Simulation summary

Ti₃Nb₂Al₃ (space group Immm) by r2SCAN -> N(EF) 0.64 per eV per atom
PdInSn₃ (space group C2/m) by r2SCAN -> N(EF) 0.29 per eV per atom
La₄Co₂Sn₅ (space group C2/m) by r2SCAN -> N(EF) 0.34 per eV per atom
La₂NiPd₄As₃ (space group P4̄m2) by r2SCAN -> N(EF) 0.53 per eV per atom
VRh₆Ga (space group P4/mmm) by r2SCAN -> N(EF) 0.75 per eV per atom
YNi₂Ge (space group P6₃/mmc) by r2SCAN -> N(EF) 0.58 per eV per atom
Ba3Si2N4 (space group Imma) by r2SCAN -> N(EF) 0.25 per eV per atom
Ti₃IrCu₂ (space group Cmmm) by r2SCAN -> N(EF) 0.74 per eV per atom
Y₂Ni₃RuAs₄ (space group P4̄m2) by r2SCAN -> N(EF) 0.24 per eV per atom
Sr₈In₂Sn (space group C2/m) by r2SCAN -> N(EF) 0.35 per eV per atom
TiCoIn (space group Cmcm) by r2SCAN -> N(EF) 0.38 per eV per atom
SrMgBi₂ (space group P4/nmm) by r2SCAN+rVV10 -> N(EF) 0.23 per eV per atom
Nd₄Ni₇In₈ (space group Cmmm) by r2SCAN -> N(EF) 0.50 per eV per atom
Sr3Mg2Zn9 (space group Immm) by r2SCAN -> N(EF) 0.40 per eV per atom
Ba₃Pd₂Cu (space group Pnma) by r2SCAN -> N(EF) 0.65 per eV per atom
FeCo₄Al (space group C2/m) by r2SCAN -> N(EF) 0.73 per eV per atom